Calculated properties

Q: What does r²SCAN give for Al at the Σ7 (321)[-111] symmetric tilt grain boundary in fcc Ir (substituting for Ir, 3.62 solute atoms per nm²) (remark: the solute changed the boundary's structure)?
A: The smallest distance between an aluminum atom and any iridium atom is 2.46 Å, the Al solute Bader net charge is 2.23 e and the change in grain boundary normal expansion with respect to the clean boundary is 0.00 Å.